We ran r2SCAN+rVV10 on r2SCAN geometries on one impact of a neutral 25 eV H atom on rearranged form of amorphous Si3N4 with NH2 and NH (incident along the normal, aimed at a point 0.1 Å from the highest Si atom, on a line that passes 0.60 Å from H 0.7 Å above the top and 0.66 Å from N at the top, slab at 0 K, at the moment of the greatest force on the projectile) (remark: not checked against measurements; one trajectory, not a mean; a learned potential made the glass) and found that its potential energy U, with U = 0 for the slab at rest and the projectile infinitely far away is 18.66 eV.

When one impact of a neutral 25 eV H atom on bare amorphous Al2O3 (incident along the normal, aimed at a point 0.1 Å from the highest Al atom, on a line that passes 0.10 Å from Al 0.5 Å below the top and 1.69 Å from O at the top, slab at 0 K, at the moment of the greatest force on the projectile) is calculated with DFT (r2SCAN) (remark: not checked against measurements; one trajectory, not a mean; a learned potential made the glass), the potential energy U, with U = 0 for the slab at rest and the projectile infinitely far away is 23.83 eV.

We ran RPBE on r2SCAN geometries on one impact of a neutral 25 eV Ar atom on Ge(100)-(2×1) with Cl-saturated dimers (1 Cl on each dimer Ge) (normal incidence, aimed 0.1 Å from the highest atom (Cl), path passing 0.10 Å from Cl 2.0 Å above the top and 0.69 Å from Ge at the top, slab at 0 K, at peak force on the projectile) (remark: not checked against measurements; one trajectory, not a mean) and found that its potential energy U, with U = 0 for the slab at rest and the projectile infinitely far away is 14.28 eV.

When one impact of a neutral 25 eV Ar atom on partially F-substituted H–Si(111), one H per top Si atom before 5.2 H→F exchanges per nm² (normal incidence, aim point 0.1 Å from the highest-lying Si, line–atom distances 0.10 Å (H, 1.5 Å above top) and 0.10 Å (Si, at top), 0 K slab, at the peak of the force on the projectile) is calculated with DFT (r2SCAN) (remark: not checked against measurements; one trajectory, not a mean), the potential energy U, with U = 0 for the slab at rest and the projectile infinitely far away is 7.43 eV.

When one impact of a neutral 50 eV Ar atom on free sheet of graphene (incident along the normal, on a line that passes 0.76 Å from C at the top and 0.86 Å from C at the top, slab at 0 K, at the moment of the greatest force on the projectile) is calculated with RPBE on r2SCAN geometries (remark: not checked against measurements; one trajectory, not a mean), the potential energy U, with U = 0 for the slab at rest and the projectile infinitely far away is 22.61 eV.

We ran r2SCAN+rVV10 on r2SCAN geometries on one impact of a neutral 50 eV Ar atom on chlorinated HfO2(-111) (monoclinic) with 2.3 terminal Cl and 6.9 bridging Cl per square nanometre (normal incidence, aimed at a point 0.1 Å from the middle of the widest gap between the top atoms, trajectory passing 0.14 Å from O 0.6 Å below the top and 1.89 Å from Hf 0.1 Å below the top, slab at 0 K, at peak force on the projectile) (remark: not checked against measurements; one trajectory, not a mean) and found that its potential energy U, with U = 0 for the slab at rest and the projectile infinitely far away is 19.83 eV.

When one impact of a neutral 25 eV Ar atom on reconstructed F-terminated a-SiO2 surface (at the instant of maximum force on the projectile, normal incidence onto a 0 K slab, aimed 0.1 Å from the highest Si, flight line 0.89 Å from F (0.8 Å above the top) and 0.10 Å from Si (0.4 Å below the top)) is calculated with PBEsol on r2SCAN geometries (remark: not checked against measurements; one trajectory, not a mean; a learned potential made the glass), the potential energy U, with U = 0 for the slab at rest and the projectile infinitely far away is 6.65 eV.

When one impact of a neutral 35 eV Ar atom on freestanding 1L h-BN (incident along the normal, aimed at a point 0.1 Å from the highest B atom, on a line that passes 0.10 Å from B at the top and 1.38 Å from N at the top, slab at 0 K, at the moment of the greatest force on the projectile) is calculated with r2SCAN+rVV10 on r2SCAN geometries (remark: not checked against measurements; one trajectory, not a mean), the potential energy U, with U = 0 for the slab at rest and the projectile infinitely far away is 17.24 eV.

We ran RPBE on r2SCAN geometries on one impact of a neutral 25 eV Kr atom on clean (111) surface of copper (normal incidence, aimed 0.1 Å from the topmost Cu atom, impact parameters 0.10 Å to top-layer Cu and 1.36 Å to Cu lying 2.1 Å below the top, slab temperature 0 K, at maximum force on the projectile) (remark: not checked against measurements; one trajectory, not a mean) and found that its potential energy U, with U = 0 for the slab at rest and the projectile infinitely far away is 13.23 eV.

When one impact of a neutral 15 eV Ar atom on monolayer WS2 (normal incidence, impact line 0.49 Å from a top S atom and 1.42 Å from a W atom 1.6 Å below the top, slab at 0 K, at peak force on the projectile) is calculated with r2SCAN+rVV10 on r2SCAN geometries (remark: not checked against measurements; one trajectory, not a mean), the potential energy U, with U = 0 for the slab at rest and the projectile infinitely far away is 7.19 eV.

When one impact of a neutral 25 eV H atom on Si0.5Ge0.5(100)-(2×1), with one Cl on each dimer atom (incident along the normal, aimed at a point 0.1 Å from the highest Si atom, on a line that passes 0.64 Å from Cl 1.9 Å above the top and 0.10 Å from Si at the top, slab at 0 K, at the moment of the greatest force on the projectile) is calculated with RPBE on r2SCAN geometries (remark: not checked against measurements; one trajectory, not a mean), the potential energy U, with U = 0 for the slab at rest and the projectile infinitely far away is 9.33 eV.